the reaction Al(CH3CH(CH2)CH3)2(acac)* → Al(CH3CH(CH2)CH3)(acac)* + CH3CH(CH2)CH3* on Al-terminated NiAl(100) (acac: acetylacetonate) was studied in optB88-vdW//rev-vdW-DF2 (remark: the same calculation in rev-vdW-DF2 missed its lab check), where its activation barrier relative to the adsorbed reactant equals 0.47 eV and its ETS relative to the gas-phase reactant equals -3.15 eV.
Within optB88-vdW//rev-vdW-DF2, the reaction Ru(cymene)(tmm)* → Ru(tmm)* + cymene* on Ru(0001) precovered with 5.0 H per nm² (1.59 nm² cell, cymene: p-cymene, tmm: trimethylenemethane) (remark: the same calculation in rev-vdW-DF2 missed its lab check on clean surfaces' barriers; the search may have missed a lower arrangement of the layer; any barrier to entering the layer is left out; the saddle is mainly another motion than the bond's breaking) is found to have an ETS relative to the gas-phase reactant of -0.70 eV.
non-polar orthorhombic (Pbcn) Hf0.5Zr0.5O2 with S on 1.56% of the anion sites (fully relaxed, single Hf16Zr16O63S SQS) was studied in HSE06 on r2SCAN+rVV10 geometries (remark: not checked against measurements), where its energy relative to the polar orthorhombic Pca2_1 phase equals 2.6 meV per formula unit.
the gas-phase dissociation SiMe2(NHtBu) → SiMe2 + NHtBu was studied in CCSD(T)//ωB97X-D3(BJ) (remark: not checked against measurements), where its bond dissociation energy (BDE) at 0 K equals 3.17 eV.
Within r2SCAN, chromium disilicide (P6_222, no. 180) (C40 structure, uniaxial tension along [2-1-10], all other stress components relaxed) (remark: this method missed its lab check) is found to have a theoretical tensile strength, taken at the first true-stress peak of 34.7 GPa and an ideal strength to Young's modulus ratio of 0.083.
α-Al2O3(1-102) following HF adsorption on the bare surface to θ = 6.6 nm⁻² (simulation cell with a 1.22 nm² cross-section parallel to the surface) was studied in r2SCAN+rVV10 (remark: from a provisional projection), where its arithmetic mean of the H-O ICOHP over added H atoms bonded to 1 O equals -9.04 eV and its mean H-O bond order (ICOBI) for added H bonded to 1 O equals 0.73.
Within optB88-vdW//rev-vdW-DF2, an adsorbed C atom on Si-terminated tetragonal WSi2(112) in the presence of preadsorbed F (4.8 atoms nm⁻²) (1.24 nm² of surface per periodic cell) (remark: the same calculation in rev-vdW-DF2 missed its lab check on clean surfaces; the surface itself rearranges) is found to have a formation energy w.r.t. CH4(g) + H2(g) of 2.19 eV and a change in adsorption energy relative to the clean surface (positive = weaker binding) of 0.10 eV.
Within r2SCAN ΔSCF on r2SCAN+rVV10 geometries, a surface Si atom (bonded to O and 2 C, and to N of the adsorbate; 1.5 Å below the adsorbate-free surface's top heavy atom) beside reacted NH (turned into CH4N (with CH3 from the slab, on Si)) on α-cristobalite SiO2(101) slab terminated by 2.4 Me3SiO and 2.4 OH groups per nm² of surface (areal coverage of 0.61 per square nanometer) (remark: its lab check passed, but had no case like this; one of several forms of this termination; other products may be lower) is found to have an EB(Si 2p3/2) (adsorbate-free surface E_vac = 0, calibrated to one experimental line) of 106.27 eV, an EB(Si 2p3/2) − EB(substrate Si 2p3/2) of -1.57 eV, a Si 2p3/2 core-level shift excluding final-state screening, relative to the same line of the substrate of -1.32 eV and a Si 2p3/2 final-state shift vs. the substrate line of -0.25 eV.
The reaction Mn(OCH3)* + Cl* + CH3OH(g) → Mn(OCH3)2* + HCl(g) at a top Mn atom (originally bonded to 5 Cl) on MnCl2(10-14) (simulation cell with a 1.58 nm² cross-section parallel to the surface) was studied in HSE06-D3(BJ)//r2SCAN+rVV10 (remark: not checked against measurements), where its reaction energy ΔE for taking up the ligand equals 0.60 eV.
A Mo_i center in ordered Ga0.75Al0.25P (P-43m, no. 215) (ordered alloy, at the chemical-potential limit that minimizes the defect formation energy, μ_Mo = -0.47 eV referenced to the element) was studied in r2SCAN with HSE06 band edges (remark: a lower state may be missing; not checked against measurements), where its formation energy (charge +2, Fermi level at VBM) equals 2.38 eV, its formation energy (charge +1, Fermi level at VBM) equals 2.85 eV, its formation energy (charge 0, Fermi level at VBM) equals 3.89 eV and its formation energy with the Fermi level at midgap equals 3.89 eV.
an excess Mn atom in non-crystalline HfSiO4 (average of the lowest-energy sites of the cells) was studied in r2SCAN+rVV10 on r2SCAN geometries (remark: not checked against measurements; a learned potential made the glass), where its (3+/2+) thermodynamic transition level above the valence band edge equals 0.67 eV and its (2+/0) thermodynamic transition level above the valence band edge equals 3.35 eV.
perovskite (SrTiO3)_8 containing 4 substitutional Ca at Sr positions (single SQS, (111) film under -2% biaxial strain, space group P1) was studied in PBEsol (remark: not checked against measurements), where its average in-plane stress (tensile positive) equals -6.4 GPa.
Within r2SCAN, an In_C center in beta-carborundum (q = +1, 2 unpaired spins) (remark: rough, as its electronic state depends on the k-points) is found to have a smallest eigenvalue of the on-site force-constant matrix of In of 15.7 eV/Å², an on-site force constant of In along the intermediate principal axis of 15.7 eV/Å² and an on-site force constant of In along the stiffest direction of 24.4 eV/Å².
Within DD-PBE0 on HSE06 geometries, a Tc_Ge center in tetragonal germanium oxide (charge +2, spin 1/2, about D2h symmetry, nucleus: Ge with 6 O at 1.85 to 1.99 Å, 3.5 Å from the atom with the most spin, mean of 4 alike) (remark: the sign means little, as η is near 1) is found to have a ⁷³Ge quadrupolar coupling constant of -21.6 MHz.
the reaction Ru(Me-amd)(CO)* → Ru(CO)* + Me-amd* on Al/Ru-terminated RuAl(110) (Me-amd: N,N'-dimethylacetamidinate) was studied in harmonic transition-state theory on optB88-vdW//rev-vdW-DF2 (remark: the same calculation in rev-vdW-DF2 missed its lab check on barriers), where its log10 k_fwd (s⁻¹) at 200 °C equals 6.2, its log10 k_fwd (s⁻¹) at 300 °C equals 7.4, its log10 k_fwd (s⁻¹) at 400 °C equals 8.2 and its 300 °C reverse rate constant per site at unit coverages, log10(k/s⁻¹) equals 11.0.
Substitutional Tc on the Hf site in monoclinic HfO₂ (P2₁/c) (spin-1 center in the +1 charge state, symmetry close to C1) was studied in HSE06, where its integrated spin density summed over all Hf sites equals 0.02 electrons, its integrated spin density summed over all O sites equals 0.37 electrons and its integrated spin density summed over all Tc sites equals 1.61 electrons.